Calculated properties

GaAl$_{3}$N$_{2}$Bi$_{2}$ in Cmm2, lattice fixed to that of GaAl$_{3}$N$_{2}$Sb$_{2}$ by MACE-MPA-0 (machine-learned potential) => lowest zone-centre optic mode frequency (negative when imaginary) -136.1 1/cm
KBiSe$_{2}$ in R3m, under 6 GPa pressure by DFT-PBEsol => static k value 23.1
ScO2 in C2/m, +1.5% uniaxial strain along [100] by optB88-vdW => strain energy 1.659 meV atom⁻¹, axial stress under uniaxial loading (tensile positive) 3.571 GPa
ordered ZrTe$_{1.75}$Se$_{0.25}$ in P3m1 by HSE06+D3(BJ) => density of states N(E) averaged over approximately E$_{F}$ ± 0.4 eV 0.151 states/eV per atom
BaSrAuP in F-43m by DFT-HSE06 => theoretical smallest direct gap 1.359 eV
CaZn4Te5 in I-4m2 by DFT-r2SCAN => harmonic mean of the directional hole effective masses 0.629 mₑ
Sc$_{2}$AuAl in P4/mmm by vdW-DF2 => enthalpy of formation -0.63 eV per atom
Pt$_{6}$AuMn in Fm$\bar{3}$m by DFT-r2SCAN (remark: not the ground state) => magnetization M 0.69 μB/atom
YAg$_{4}$Al in F$\bar{4}$3m by optB88-vdW (remark: doubtful: the average over energy may be far from the value at the Fermi level itself, and can even change the other way) => density of states N(E) averaged over approximately E$_{F}$ ± 0.2 eV 0.197 states/eV per atom
TaMn$_{4}$Rh in F$\bar{4}$3m by DFT-r2SCAN => enthalpy of formation 0.13 eV per atom
ScGa$_{2}$Al$_{2}$N$_{5}$ in R3m, biaxially strained by +0.5% in the (0001) plane by evGW0@r2SCAN => theoretical band-gap energy 3.91 eV
ordered Zr$_{0.5}$Ti$_{0.5}$Te$_{2}$ in P2/m by r2SCAN+D3(BJ) => atomic volume 28.8 Å3/atom
wurtzite boron arsenide by DFT-HSE06 => theoretical smallest direct gap 3.007 eV [experimental value: BAs (F-43m): smallest direct gap = 4.12 eV (298 K, ellipsometry)]
tetragonal K2AgOBr in P4/mmm by DFT-PBEsol => theoretical smallest direct gap 2.462 eV
Sn$_{2}$BO$_{3}$Br in P321 by DFT-r2SCAN => volumetric mass density 4.576 g cm⁻³, average nearest-neighbour interatomic distance 1.902 Å, unit-cell parameter a 4.876 Å, c 6.628 Å, average distance from the Sn site to its 3 nearest neighbors 2.233 Å
TiNiCoAl in F-43m, at 8 GPa by DFT-PBEsol (remark: without LO-TO splitting) => highest Γ-point phonon frequency 361 1/cm